Relaxed structures from a DFT study of Mo on Cd's site in CdTe (F-43m)

They can include metastable forms and reference structures, such as a clean host or a free molecule. Learned potentials proposed many of the starting structures, and made any amorphous part.

A periodic cell (Cd107MoTe108, net moment 4 μB), relaxed in HSE06:
216
Lattice="0 0 19.6721 0 19.6724 0 -19.6724 0 0" pbc="T T T"
Cd -13.098 0 0
Cd -6.574 0 0
Cd -16.42 3.196 0.022
Cd -9.836 3.285 0
Cd -13.137 6.545 0.006
Cd 0 6.522 0
Cd -16.408 9.836 0
Cd -9.837 9.836 0.001
Cd -3.265 9.836 0
Cd -6.537 13.127 0.006
Cd 0 13.15 0
Cd -9.836 16.387 0
Cd -3.254 16.475 0.024
Mo -0.001 19.67 -0.001
Te -11.468 1.643 1.643
Te -4.947 1.644 1.645
Te -14.778 4.885 1.631
Te -8.202 4.933 1.636
Te -1.625 4.852 1.625
Te -18.041 8.181 1.632
Te -11.492 8.199 1.633
Te -4.897 8.183 1.636
Te -14.775 11.488 1.636
Te -8.181 11.472 1.633
Te -1.631 11.491 1.632
Te -11.469 14.739 1.636
Te -18.047 14.82 1.626
Te -4.895 14.786 1.632
Te -14.724 18.027 1.646
Te -8.204 18.029 1.643
Te -18.002 1.48 1.671
Te -1.67 18.184 1.678
Cd -9.836 0 3.285
Cd -19.651 3.196 3.252
Cd -13.11 3.284 3.276
Cd -6.573 3.296 3.28
Cd -16.401 6.542 3.272
Cd -3.256 6.52 3.256
Cd -9.842 6.573 3.274
Cd -13.132 9.844 3.269
Cd -6.541 9.828 3.269
Cd 0 9.836 3.265
Cd -9.83 13.098 3.274
Cd -3.273 13.129 3.273
Cd -16.416 13.152 3.257
Cd -13.098 16.376 3.281
Cd -6.564 16.387 3.277
Cd -0.023 16.471 3.258
Cd -3.362 0.042 3.361
Cd -16.312 19.627 3.361
Te -8.202 1.646 4.922
Te -1.646 1.643 4.947
Te -18.041 4.885 4.894
Te -11.476 4.93 4.915
Te -4.916 4.92 4.916
Te -14.766 8.194 4.906
Te -8.192 8.203 4.912
Te -1.635 8.183 4.897
Te -18.037 11.488 4.897
Te -11.48 11.468 4.912
Te -4.906 11.477 4.907
Te -8.197 14.742 4.916
Te -14.756 14.752 4.917
Te -1.632 14.783 4.898
Te -18.026 18.027 4.949
Te -11.47 18.026 4.923
Te -14.718 1.652 4.954
Te -4.955 18.019 4.956
Cd -19.667 6.545 6.536
Cd -16.403 9.844 6.54
Cd -3.269 9.828 6.541
Cd -0.005 13.125 6.538
Cd -6.58 0.009 6.58
Cd 0 0 6.574
Cd -16.396 3.284 6.563
Cd -9.839 3.29 6.557
Cd -3.281 3.296 6.573
Cd -13.121 6.567 6.552
Cd -6.554 6.565 6.553
Cd -9.836 9.836 6.554
Cd -13.119 13.108 6.553
Cd -6.552 13.105 6.552
Cd -16.391 16.376 6.574
Cd -9.834 16.382 6.557
Cd -3.277 16.387 6.564
Cd -13.093 19.663 6.579
Te -18.03 1.643 8.205
Te -11.468 1.649 8.205
Te -4.922 1.646 8.202
Te -14.757 4.93 8.197
Te -8.195 4.928 8.195
Te -1.635 4.933 8.202
Te -18.04 8.199 8.181
Te -11.478 8.199 8.195
Te -4.912 8.203 8.192
Te -14.76 11.468 8.192
Te -8.195 11.472 8.195
Te -1.633 11.472 8.182
Te -18.036 14.739 8.203
Te -11.477 14.744 8.195
Te -4.915 14.742 8.197
Te -14.75 18.026 8.202
Te -8.204 18.023 8.206
Te -1.643 18.029 8.205
Cd -16.387 0 9.836
Cd -9.837 0 9.836
Cd -3.285 0 9.836
Cd -13.116 3.29 9.833
Cd -6.557 3.291 9.838
Cd 0 3.285 9.836
Cd -16.398 6.573 9.83
Cd -9.836 6.564 9.836
Cd -3.274 6.574 9.841
Cd -13.118 9.836 9.836
Cd -6.554 9.836 9.836
Cd 0 9.836 9.836
Cd -16.398 13.098 9.842
Cd -9.836 13.109 9.836
Cd -3.274 13.099 9.831
Cd -13.115 16.382 9.839
Cd -6.557 16.382 9.834
Cd 0 16.387 9.836
Te -14.75 1.646 11.471
Te -8.205 1.649 11.467
Te -1.643 1.643 11.468
Te -18.036 4.933 11.47
Te -11.478 4.928 11.477
Te -4.916 4.931 11.475
Te -14.76 8.203 11.48
Te -8.195 8.2 11.477
Te -1.633 8.201 11.491
Te -18.039 11.472 11.492
Te -11.477 11.472 11.478
Te -4.912 11.469 11.481
Te -14.757 14.742 11.476
Te -8.194 14.744 11.478
Te -1.636 14.74 11.471
Te -18.03 18.029 11.468
Te -11.467 18.023 11.468
Te -4.922 18.026 11.471
Cd -13.092 0.009 13.092
Cd 0 0 13.098
Cd -16.392 3.296 13.099
Cd -9.835 3.291 13.115
Cd -3.278 3.286 13.108
Cd -0.005 6.548 13.134
Cd -13.119 6.564 13.119
Cd -6.552 6.567 13.12
Cd -16.403 9.828 13.131
Cd -9.836 9.836 13.118
Cd -3.269 9.845 13.131
Cd -19.667 13.127 13.136
Cd -13.12 13.105 13.12
Cd -6.553 13.109 13.119
Cd -16.395 16.387 13.109
Cd -9.838 16.382 13.116
Cd -3.28 16.378 13.101
Cd -6.58 19.664 13.092
Te -18.027 1.644 14.726
Te -4.956 1.654 14.717
Te -14.717 18.019 14.717
Te -1.645 18.03 14.727
Te -11.47 1.646 14.75
Te -14.756 4.92 14.756
Te -8.198 4.93 14.756
Te -1.633 4.89 14.774
Te -18.037 8.183 14.776
Te -11.48 8.203 14.76
Te -4.907 8.196 14.766
Te -14.766 11.477 14.766
Te -8.192 11.469 14.76
Te -1.635 11.489 14.776
Te -11.475 14.742 14.757
Te -18.04 14.785 14.777
Te -4.915 14.753 14.757
Te -8.201 18.026 14.751
Cd -16.312 0.042 16.311
Cd -3.359 19.635 16.313
Cd -9.836 0 16.387
Cd -0.025 3.202 16.414
Cd -13.099 3.296 16.392
Cd -6.564 3.286 16.395
Cd -16.416 6.52 16.416
Cd -3.273 6.544 16.399
Cd -9.831 6.574 16.398
Cd -13.132 9.828 16.403
Cd -6.541 9.845 16.403
Cd 0 9.836 16.407
Cd -16.4 13.129 16.4
Cd -9.841 13.099 16.398
Cd -3.256 13.154 16.416
Cd -13.109 16.387 16.395
Cd -6.572 16.378 16.393
Cd -19.648 16.475 16.418
Te -1.673 1.495 17.999
Te -14.725 1.643 18.027
Te -8.204 1.643 18.03
Te -18.048 4.852 18.047
Te -11.47 4.933 18.037
Te -4.898 4.89 18.04
Te -14.775 8.183 18.037
Te -8.182 8.201 18.039
Te -1.631 8.181 18.041
Te -18.041 11.491 18.041
Te -11.49 11.471 18.039
Te -4.896 11.489 18.037
Te -8.201 14.74 18.037
Te -14.774 14.783 18.04
Te -1.624 14.821 18.048
Te -11.468 18.029 18.03
Te -4.945 18.03 18.027
Te -17.995 18.184 18.002
Cd -3.258 3.202 19.647
Cd -16.415 16.471 19.649
Cd -6.539 6.548 19.667
Cd -13.134 13.125 19.667

A periodic cell (Cd107MoTe108, charge +1, net moment 3 μB), relaxed in HSE06:
216
Lattice="0 0 19.6721 0 19.6724 0 -19.6724 0 0" pbc="T T T"
Cd -6.59 0.007 0
Cd -9.839 3.287 0.003
Cd -13.133 6.54 0.003
Cd -6.585 6.585 0.01
Cd -0.007 6.59 0
Cd -16.385 9.834 0.003
Cd -9.837 9.837 0.011
Cd -3.287 9.839 0.003
Cd -19.665 13.083 0.001
Cd -13.088 13.089 0.011
Cd -6.539 13.134 0.003
Cd -9.833 16.386 0.003
Cd -13.083 19.666 0.001
Cd -3.396 3.396 0.069
Cd -16.277 16.277 0.075
Te -18.159 1.507 1.499
Te -1.507 18.16 1.499
Te -11.469 1.64 1.643
Te -4.955 1.653 1.643
Te -14.792 4.88 1.631
Te -8.204 4.925 1.645
Te -1.652 4.955 1.643
Te -18.032 8.203 1.643
Te -11.487 8.185 1.637
Te -4.924 8.205 1.644
Te -14.747 11.467 1.645
Te -8.185 11.487 1.637
Te -1.64 11.469 1.643
Te -18.019 14.715 1.645
Te -11.467 14.747 1.645
Te -4.88 14.793 1.631
Te -14.714 18.019 1.645
Te -8.202 18.032 1.643
Cd -3.26 0.048 3.233
Cd -0.047 3.261 3.233
Cd -19.624 16.41 3.236
Cd -16.409 19.624 3.236
Cd -9.836 0 3.286
Cd -13.121 3.271 3.275
Cd -6.585 3.294 3.305
Cd -16.402 6.552 3.275
Cd -9.847 6.56 3.287
Cd -3.294 6.585 3.305
Cd -13.113 9.825 3.288
Cd -6.559 9.847 3.287
Cd 0 9.836 3.286
Cd -16.377 13.086 3.307
Cd -9.825 13.113 3.288
Cd -3.27 13.122 3.275
Cd -13.085 16.378 3.307
Cd -6.551 16.402 3.275
Te -14.796 1.623 4.872
Te -8.203 1.636 4.931
Te -1.633 1.634 4.913
Te -18.05 4.874 4.87
Te -11.488 4.909 4.917
Te -4.922 4.922 4.925
Te -14.763 8.183 4.917
Te -8.199 8.199 4.918
Te -1.636 8.203 4.931
Te -18.036 11.468 4.932
Te -11.473 11.473 4.919
Te -4.908 11.489 4.916
Te -14.749 14.75 4.926
Te -8.183 14.764 4.917
Te -1.622 14.797 4.872
Te -18.037 18.037 4.914
Te -11.468 18.036 4.932
Te -4.873 18.05 4.87
Cd -13.14 0.003 6.538
Cd -16.405 3.268 6.543
Cd -19.67 6.532 6.537
Cd -0.002 13.141 6.538
Cd -3.267 16.405 6.543
Cd -6.532 19.67 6.537
Cd 0.001 0 6.568
Cd -9.85 3.277 6.567
Cd -3.283 3.284 6.558
Cd -13.122 6.55 6.562
Cd -6.564 6.564 6.565
Cd -16.396 9.822 6.568
Cd -9.836 9.836 6.562
Cd -3.276 9.85 6.567
Cd -13.108 13.108 6.566
Cd -6.55 13.123 6.562
Cd -16.388 16.389 6.559
Cd -9.822 16.396 6.568
Te -18.034 1.638 8.198
Te -11.497 1.631 8.191
Te -4.911 1.636 8.194
Te -14.77 4.902 8.187
Te -8.201 4.916 8.197
Te -1.636 4.912 8.194
Te -18.042 8.175 8.191
Te -11.48 8.192 8.194
Te -4.915 8.202 8.197
Te -14.757 11.471 8.198
Te -8.192 11.48 8.194
Te -1.63 11.497 8.191
Te -18.036 14.761 8.195
Te -11.47 14.757 8.198
Te -4.902 14.77 8.187
Te -14.76 18.036 8.195
Te -8.175 18.042 8.191
Te -1.637 18.035 8.198
Cd -16.396 -0.001 9.839
Cd -9.837 0 9.827
Cd -3.276 0.002 9.839
Cd -13.13 3.271 9.838
Cd -6.559 3.277 9.832
Cd -0.001 3.277 9.839
Cd -16.402 6.543 9.838
Cd -9.841 6.557 9.836
Cd -3.276 6.56 9.832
Cd -13.116 9.832 9.836
Cd -6.556 9.841 9.836
Cd 0.001 9.837 9.827
Cd -16.396 13.114 9.833
Cd -9.831 13.116 9.836
Cd -3.271 13.13 9.838
Cd -13.114 16.396 9.833
Cd -6.542 16.402 9.838
Cd 0.001 16.397 9.839
Te -14.768 1.635 11.489
Te -8.193 1.635 11.475
Te -1.637 1.638 11.482
Te -18.037 4.904 11.489
Te -11.485 4.912 11.469
Te -4.917 4.917 11.472
Te -14.76 8.188 11.469
Te -8.198 8.198 11.47
Te -1.634 8.193 11.475
Te -18.038 11.481 11.477
Te -11.474 11.475 11.471
Te -4.912 11.485 11.469
Te -14.756 14.756 11.474
Te -8.187 14.761 11.469
Te -1.634 14.769 11.489
Te -18.035 18.035 11.483
Te -11.481 18.038 11.477
Te -4.904 18.038 11.489
Cd -6.548 0.005 13.121
Cd 0 0.001 13.115
Cd -16.405 3.268 13.136
Cd -9.842 3.276 13.104
Cd -3.281 3.282 13.109
Cd -0.005 6.548 13.121
Cd -13.12 6.553 13.11
Cd -6.56 6.56 13.108
Cd -16.397 9.831 13.104
Cd -9.836 9.837 13.112
Cd -3.276 9.843 13.104
Cd -19.667 13.128 13.124
Cd -13.113 13.113 13.109
Cd -6.553 13.121 13.11
Cd -16.392 16.393 13.111
Cd -9.831 16.397 13.104
Cd -3.267 16.405 13.136
Cd -13.127 19.668 13.124
Te -8.206 4.921 14.744
Te -11.48 8.194 14.747
Te -4.92 8.207 14.744
Te -14.753 11.468 14.745
Te -8.193 11.48 14.747
Te -11.467 14.753 14.745
Te -18.05 1.623 14.796
Te -11.479 1.636 14.751
Te -4.904 1.647 14.774
Te -14.76 4.913 14.759
Te -1.647 4.904 14.775
Te -18.036 8.193 14.751
Te -1.636 11.48 14.751
Te -18.027 14.773 14.779
Te -4.912 14.76 14.759
Te -14.772 18.027 14.779
Te -8.193 18.037 14.751
Te -1.622 18.051 14.796
Cd -16.391 0 16.42
Cd -9.836 0 16.385
Cd -3.288 0.002 16.414
Cd -13.109 3.282 16.386
Cd -6.578 3.284 16.386
Cd -0.001 3.288 16.414
Cd -16.391 6.565 16.386
Cd -9.843 6.56 16.39
Cd -3.283 6.578 16.386
Cd -13.114 9.831 16.39
Cd -6.559 9.843 16.39
Cd 0 9.837 16.385
Cd -16.39 13.096 16.387
Cd -9.831 13.114 16.39
Cd -3.281 13.109 16.387
Cd -13.096 16.39 16.387
Cd -6.564 16.391 16.386
Cd 0.001 16.392 16.42
Te -14.741 1.625 18.04
Te -8.208 1.646 18.028
Te -18.047 4.931 18.039
Te -11.481 4.917 18.034
Te -4.96 4.96 18.012
Te -14.755 8.192 18.034
Te -8.208 8.208 18.026
Te -1.646 8.208 18.028
Te -18.026 11.464 18.029
Te -11.465 11.465 18.026
Te -4.917 11.481 18.034
Te -14.714 14.715 18.014
Te -1.625 14.742 18.04
Te -8.191 14.755 18.034
Te -11.464 18.027 18.029
Te -4.931 18.047 18.039
Te -1.689 1.689 18.17
Te -17.988 17.989 18.186
Mo -0.003 0.004 19.497
Cd -16.407 3.266 19.624
Cd -3.266 16.407 19.624

A periodic cell (Cd107MoTe108, charge +2, net moment 2 μB), relaxed in HSE06:
216
Lattice="0 0 19.6721 0 19.6724 0 -19.6724 0 0" pbc="T T T"
Cd -13.067 0 0
Cd -6.606 0 0
Cd -9.837 3.289 0
Cd -13.125 6.548 0.002
Cd 0 6.606 0
Cd -16.383 9.836 0
Cd -9.836 9.836 0
Cd -3.289 9.836 0
Cd -13.125 13.125 -0.002
Cd -6.548 13.124 0.002
Cd 0.001 13.067 0.001
Cd -9.837 16.383 0
Mo -19.668 19.668 0.005
Cd -3.309 3.31 0.075
Cd -16.362 16.363 0.073
Te -18.145 1.53 1.527
Te -1.529 18.145 1.527
Te -11.465 1.643 1.644
Te -4.94 1.632 1.632
Te -14.781 4.891 1.643
Te -8.195 4.92 1.636
Te -1.632 4.941 1.632
Te -18.028 8.207 1.644
Te -11.483 8.189 1.635
Te -4.92 8.195 1.636
Te -14.752 11.477 1.637
Te -8.189 11.483 1.635
Te -1.643 11.465 1.644
Te -18.04 14.733 1.632
Te -11.478 14.752 1.637
Te -4.891 14.781 1.643
Te -14.732 18.04 1.633
Te -8.208 18.029 1.644
Cd -9.837 0 3.289
Cd -3.312 0.076 3.312
Cd -13.104 3.277 3.278
Cd -6.578 3.296 3.295
Cd -0.075 3.312 3.311
Cd -16.395 6.569 3.277
Cd -9.838 6.562 3.279
Cd -3.296 6.578 3.295
Cd -13.111 9.835 3.28
Cd -6.562 9.838 3.279
Cd 0 9.836 3.289
Cd -16.377 13.096 3.295
Cd -9.835 13.11 3.279
Cd -3.277 13.104 3.277
Cd -19.599 16.362 3.31
Cd -13.096 16.377 3.295
Cd -6.569 16.395 3.277
Cd -16.363 19.6 3.309
Te -14.782 1.642 4.891
Te -8.195 1.636 4.92
Te -1.632 1.632 4.941
Te -18.03 4.891 4.891
Te -11.478 4.915 4.915
Te -4.918 4.918 4.918
Te -14.757 8.194 4.916
Te -8.197 8.197 4.917
Te -1.636 8.195 4.92
Te -18.035 11.477 4.92
Te -11.475 11.475 4.917
Te -4.915 11.478 4.915
Te -14.753 14.754 4.919
Te -8.194 14.757 4.915
Te -1.642 14.782 4.89
Te -18.04 18.04 4.94
Te -11.477 18.036 4.92
Te -4.891 18.03 4.891
Cd -13.125 0.002 6.548
Cd -6.548 -0.002 6.548
Cd -19.67 6.548 6.548
Cd -0.002 13.125 6.547
Cd 0 -0.001 6.605
Cd -16.395 3.277 6.568
Cd -9.838 3.279 6.562
Cd -3.295 3.296 6.577
Cd -13.114 6.559 6.559
Cd -6.563 6.563 6.563
Cd -16.393 9.835 6.562
Cd -9.836 9.836 6.56
Cd -3.279 9.838 6.562
Cd -13.109 13.109 6.563
Cd -6.559 13.114 6.558
Cd -16.377 16.377 6.576
Cd -9.835 16.393 6.561
Cd -3.277 16.395 6.568
Te -18.029 1.643 8.207
Te -11.482 1.634 8.19
Te -4.92 1.636 8.194
Te -14.757 4.915 8.194
Te -8.197 4.916 8.197
Te -1.636 4.92 8.195
Te -18.037 8.19 8.19
Te -11.476 8.195 8.196
Te -4.916 8.197 8.197
Te -14.755 11.475 8.198
Te -8.195 11.476 8.196
Te -1.634 11.483 8.19
Te -18.035 14.752 8.195
Te -11.475 14.756 8.198
Te -4.915 14.757 8.194
Te -14.752 18.036 8.195
Te -8.189 18.037 8.189
Te -1.643 18.028 8.207
Cd -16.383 0 9.836
Cd -9.836 0 9.836
Cd -3.289 0 9.835
Cd -13.11 3.279 9.834
Cd -6.562 3.279 9.838
Cd 0 3.289 9.835
Cd -16.393 6.562 9.834
Cd -9.836 6.56 9.836
Cd -3.279 6.562 9.838
Cd -13.113 9.836 9.836
Cd -6.56 9.836 9.836
Cd 0 9.836 9.836
Cd -16.393 13.111 9.837
Cd -9.836 13.113 9.836
Cd -3.279 13.11 9.834
Cd -13.111 16.393 9.837
Cd -6.562 16.393 9.834
Cd 0 16.383 9.836
Te -14.752 1.636 11.477
Te -8.189 1.634 11.483
Te -1.644 1.643 11.464
Te -18.036 4.92 11.477
Te -11.475 4.916 11.475
Te -4.915 4.915 11.479
Te -14.756 8.197 11.475
Te -8.195 8.196 11.477
Te -1.634 8.189 11.483
Te -18.037 11.483 11.483
Te -11.476 11.476 11.477
Te -4.916 11.475 11.475
Te -14.757 14.757 11.478
Te -8.197 14.756 11.475
Te -1.636 14.752 11.478
Te -18.029 18.029 11.465
Te -11.483 18.037 11.483
Te -4.92 18.036 11.477
Cd -13.124 -0.002 13.124
Cd -6.547 0.002 13.125
Cd 0 0 13.066
Cd -16.377 3.296 13.094
Cd -9.834 3.279 13.11
Cd -3.277 3.277 13.104
Cd -0.002 6.547 13.125
Cd -13.109 6.563 13.109
Cd -6.558 6.559 13.114
Cd -16.393 9.838 13.11
Cd -9.836 9.836 13.113
Cd -3.279 9.834 13.11
Cd -13.114 13.114 13.114
Cd -6.563 13.109 13.109
Cd 0.002 13.125 13.124
Cd -16.395 16.395 13.103
Cd -9.838 16.393 13.11
Cd -3.296 16.377 13.095
Te -18.04 1.632 14.731
Te -1.632 18.04 14.732
Te -11.478 1.636 14.752
Te -4.889 1.641 14.783
Te -14.754 4.918 14.754
Te -8.194 4.915 14.757
Te -1.642 4.889 14.783
Te -18.036 8.195 14.752
Te -11.475 8.197 14.756
Te -4.915 8.194 14.757
Te -14.757 11.478 14.757
Te -8.197 11.475 14.756
Te -1.636 11.478 14.752
Te -18.03 14.782 14.782
Te -11.478 14.757 14.757
Te -4.918 14.754 14.754
Te -14.781 18.03 14.781
Te -8.195 18.036 14.752
Cd -9.837 0 16.383
Cd -16.361 0.076 16.36
Cd -19.597 3.31 16.362
Cd -13.095 3.295 16.376
Cd -6.568 3.277 16.395
Cd -16.377 6.577 16.376
Cd -9.834 6.562 16.393
Cd -3.277 6.568 16.395
Cd -13.111 9.838 16.393
Cd -6.562 9.834 16.393
Cd 0 9.837 16.383
Cd -16.395 13.104 16.395
Cd -9.838 13.11 16.393
Cd -3.295 13.096 16.377
Cd -13.104 16.395 16.395
Cd -6.577 16.377 16.377
Cd -0.075 16.361 16.361
Cd -3.309 19.597 16.363
Te -14.732 1.632 18.04
Te -8.207 1.644 18.028
Te -18.04 4.94 18.04
Te -11.478 4.92 18.036
Te -4.889 4.889 18.03
Te -14.752 8.194 18.036
Te -8.189 8.189 18.038
Te -1.643 8.207 18.028
Te -18.028 11.465 18.029
Te -11.483 11.483 18.038
Te -4.92 11.478 18.036
Te -1.631 14.732 18.041
Te -14.782 14.782 18.03
Te -8.195 14.752 18.036
Te -11.465 18.029 18.029
Te -4.94 18.04 18.04
Te -18.145 18.146 18.143
Te -1.521 1.521 18.151
Cd -16.361 3.312 19.597
Cd -3.312 16.361 19.597
Cd -6.547 6.547 19.67

A periodic cell (Cd107MoTe108, charge +2, net moment 2 μB), relaxed in HSE06:
216
Lattice="0 0 19.6721 0 19.6724 0 -19.6724 0 0" pbc="T T T"
Cd -13.067 0 -0.002
Cd -9.837 3.289 -0.001
Cd -13.125 6.548 0.001
Cd -16.383 9.836 -0.001
Cd -9.836 9.836 -0.001
Cd -3.289 9.837 -0.001
Cd -6.548 13.125 0.001
Cd 0 13.067 -0.002
Cd -9.836 16.384 -0.001
Mo -19.669 19.669 0.003
Cd -3.312 3.312 0.076
Cd -16.361 16.361 0.074
Te -18.146 1.53 1.526
Te -1.53 18.146 1.526
Te -11.465 1.643 1.643
Te -4.941 1.632 1.631
Te -14.782 4.89 1.641
Te -8.195 4.92 1.635
Te -1.632 4.941 1.631
Te -18.029 8.207 1.643
Te -11.483 8.189 1.634
Te -4.92 8.195 1.635
Te -14.752 11.477 1.636
Te -8.189 11.483 1.634
Te -1.643 11.465 1.643
Te -18.04 14.732 1.631
Te -11.477 14.752 1.636
Te -4.89 14.782 1.641
Te -14.732 18.04 1.631
Te -8.207 18.029 1.643
Cd -9.836 0 3.288
Cd -3.312 0.076 3.31
Cd -13.104 3.277 3.276
Cd -6.578 3.296 3.294
Cd -0.076 3.312 3.31
Cd -16.395 6.568 3.276
Cd -9.838 6.562 3.279
Cd -3.296 6.578 3.294
Cd -13.111 9.835 3.279
Cd -6.562 9.838 3.279
Cd 0 9.836 3.288
Cd -16.377 13.096 3.294
Cd -9.835 13.111 3.278
Cd -3.277 13.104 3.276
Cd -19.599 16.363 3.309
Cd -13.096 16.377 3.294
Cd -6.568 16.395 3.276
Cd -16.363 19.599 3.309
Te -14.782 1.642 4.889
Te -8.195 1.636 4.919
Te -1.632 1.632 4.94
Te -18.03 4.891 4.889
Te -11.478 4.915 4.914
Te -4.918 4.918 4.917
Te -14.757 8.194 4.914
Te -8.197 8.197 4.916
Te -1.636 8.195 4.919
Te -18.035 11.477 4.919
Te -11.475 11.475 4.916
Te -4.915 11.478 4.914
Te -14.754 14.754 4.917
Te -8.194 14.757 4.914
Te -1.642 14.782 4.889
Te -18.04 18.04 4.939
Te -11.477 18.035 4.919
Te -4.891 18.03 4.89
Cd -13.125 0.001 6.546
Cd -6.548 -0.002 6.546
Cd 0.002 6.548 6.546
Cd -0.001 13.125 6.546
Cd 0 0 6.604
Cd -16.395 3.277 6.567
Cd -9.839 3.279 6.561
Cd -3.296 3.296 6.576
Cd -13.114 6.558 6.557
Cd -6.563 6.563 6.562
Cd -16.393 9.835 6.561
Cd -9.836 9.836 6.559
Cd -3.279 9.839 6.561
Cd -13.109 13.109 6.562
Cd -6.558 13.114 6.557
Cd -16.377 16.377 6.576
Cd -9.835 16.393 6.561
Cd -3.277 16.395 6.567
Te -18.029 1.643 8.206
Te -11.483 1.634 8.189
Te -4.92 1.636 8.194
Te -14.757 4.915 8.193
Te -8.197 4.916 8.196
Te -1.636 4.92 8.194
Te -18.037 8.189 8.188
Te -11.477 8.195 8.195
Te -4.916 8.197 8.196
Te -14.756 11.475 8.196
Te -8.195 11.477 8.195
Te -1.634 11.483 8.189
Te -18.036 14.752 8.194
Te -11.475 14.756 8.196
Te -4.915 14.757 8.193
Te -14.752 18.036 8.194
Te -8.189 18.037 8.188
Te -1.643 18.029 8.206
Cd -16.384 0 9.835
Cd -9.836 0 9.835
Cd -3.289 0 9.835
Cd -13.111 3.279 9.833
Cd -6.562 3.279 9.837
Cd 0 3.289 9.835
Cd -16.393 6.562 9.833
Cd -9.836 6.56 9.835
Cd -3.279 6.563 9.837
Cd -13.113 9.836 9.835
Cd -6.56 9.836 9.835
Cd 0 9.836 9.835
Cd -16.393 13.111 9.836
Cd -9.836 13.113 9.835
Cd -3.279 13.111 9.833
Cd -13.111 16.393 9.836
Cd -6.562 16.393 9.833
Cd 0 16.384 9.835
Te -14.752 1.636 11.477
Te -8.189 1.634 11.482
Te -1.644 1.644 11.464
Te -18.036 4.92 11.476
Te -11.475 4.916 11.474
Te -4.915 4.915 11.477
Te -14.756 8.197 11.474
Te -8.196 8.196 11.475
Te -1.634 8.189 11.482
Te -18.037 11.483 11.482
Te -11.476 11.476 11.476
Te -4.916 11.475 11.474
Te -14.757 14.757 11.477
Te -8.197 14.756 11.474
Te -1.636 14.752 11.477
Te -18.029 18.029 11.464
Te -11.483 18.037 11.482
Te -4.92 18.036 11.476
Cd -6.548 0.002 13.123
Cd 0 0 13.065
Cd -16.378 3.295 13.094
Cd -9.835 3.279 13.109
Cd -3.278 3.278 13.103
Cd -0.002 6.548 13.124
Cd -13.11 6.563 13.108
Cd -6.559 6.559 13.112
Cd -16.393 9.838 13.109
Cd -9.836 9.836 13.111
Cd -3.279 9.835 13.109
Cd -19.67 13.125 13.123
Cd -13.114 13.114 13.112
Cd -6.563 13.11 13.108
Cd -16.395 16.395 13.102
Cd -9.838 16.393 13.109
Cd -3.295 16.378 13.094
Cd -13.125 19.67 13.123
Te -18.041 1.632 14.731
Te -1.632 18.041 14.731
Te -11.478 1.636 14.751
Te -4.89 1.642 14.781
Te -14.754 4.918 14.753
Te -8.194 4.915 14.756
Te -1.642 4.89 14.782
Te -18.036 8.195 14.751
Te -11.475 8.197 14.755
Te -4.915 8.194 14.756
Te -14.757 11.478 14.756
Te -8.197 11.475 14.755
Te -1.636 11.478 14.751
Te -18.03 14.782 14.781
Te -11.478 14.757 14.756
Te -4.918 14.754 14.753
Te -14.782 18.03 14.781
Te -8.195 18.036 14.751
Cd -9.837 0 16.382
Cd -16.362 0.074 16.36
Cd -19.599 3.309 16.362
Cd -13.096 3.295 16.376
Cd -6.568 3.278 16.393
Cd -16.377 6.577 16.375
Cd -9.834 6.562 16.392
Cd -3.277 6.568 16.393
Cd -13.11 9.838 16.392
Cd -6.562 9.834 16.392
Cd 0 9.837 16.382
Cd -16.395 13.104 16.394
Cd -9.838 13.11 16.392
Cd -3.295 13.096 16.376
Cd -13.104 16.395 16.394
Cd -6.577 16.377 16.375
Cd -0.074 16.362 16.36
Cd -3.309 19.599 16.362
Te -14.732 1.632 18.039
Te -8.208 1.644 18.027
Te -18.04 4.94 18.038
Te -11.478 4.92 18.035
Te -4.89 4.89 18.029
Te -14.752 8.195 18.035
Te -8.19 8.19 18.037
Te -1.644 8.208 18.027
Te -18.029 11.465 18.028
Te -11.483 11.483 18.037
Te -4.92 11.478 18.035
Te -1.632 14.732 18.039
Te -14.781 14.781 18.029
Te -8.195 14.752 18.035
Te -11.465 18.029 18.028
Te -4.94 18.041 18.038
Te -18.145 18.145 18.142
Te -1.522 1.523 18.15
Cd -16.362 3.311 19.595
Cd -3.311 16.362 19.595
Cd -6.606 0 19.67
Cd -6.548 6.548 19.669
Cd 0 6.606 19.67
Cd -13.125 13.125 19.669
